DFT results

According to a dielectric-dependent hybrid + SOC, the junction between KTa₀.₅Nb₀.₅O₃ and Y₀.₅Bi₀.₅Al₀.₂₅Sc₀.₇₅O₃, pseudomorphic on GdScO₃(001) has a hole barrier from the first layer into the second of -1.03 eV, a theoretical first layer's gap of 3.33 eV and a theoretical second layer's gap of 4.06 eV. At the a dielectric-dependent hybrid + SOC level, the junction between SrSnO₃ and LaScO₃, pseudomorphic on CaZr₀.₅Sn₀.₅O₃(001) shows a hole barrier from the first layer into the second of -0.727 eV, a theoretical first layer's gap of 4.56 eV and a theoretical second layer's gap of 6.21 eV. At the a dielectric-dependent hybrid + SOC level, the junction between BaTiO₃ and Ba₀.₅Sr₀.₅HfO₃, pseudomorphic on SrZr₀.₅Sn₀.₅O₃(001) shows a hole barrier from the first layer into the second of 0.819 eV, a theoretical first layer's gap of 3.05 eV and a theoretical second layer's gap of 6.01 eV. At the a dielectric-dependent hybrid + SOC level, the junction between SrSnO₃ and LaScO₃, pseudomorphic on PbTiO₃(001) shows a hole barrier from the first layer into the second of -0.884 eV, a theoretical first layer's gap of 4.63 eV and a theoretical second layer's gap of 6.21 eV. According to HSE06 + SOC, the junction between InP and Zn₀.₁₈₇₅Mg₀.₈₁₂₅Se, pseudomorphic on InP(110) has a hole barrier from the first layer into the second of 1.20 eV, a theoretical first layer's gap of 1.38 eV and a theoretical second layer's gap of 3.21 eV. According to a dielectric-dependent hybrid + SOC, the junction between LaAl₀.₇₅In₀.₂₅O₃ and NaTa₀.₇₅Nb₀.₂₅O₃, pseudomorphic on SrTiO₃(001) has a hole barrier from the first layer into the second of 0.424 eV, a theoretical first layer's gap of 6.36 eV and a theoretical second layer's gap of 4.07 eV. At the HSE06 + SOC level, the junction between In₀.₃₁₂₅Al₀.₂₅Ga₀.₄₃₇₅As and Si₀.₀₃₁₂₅Ge₀.₉₆₈₇₅, pseudomorphic on GaAs(110) shows a hole barrier from the first layer into the second of -0.545 eV, a theoretical first layer's gap of 1.29 eV and a theoretical second layer's gap of 0.720 eV. According to a dielectric-dependent hybrid + SOC, the junction between β-AlIn₀.₅Ga₀.₅O₃ and β-Al₁.₅In₀.₅O₃, pseudomorphic on β-Ga₂O₃(−201) (remark: this method failed a lab check: barrier for holes) has a hole barrier from the first layer into the second of 0.269 eV.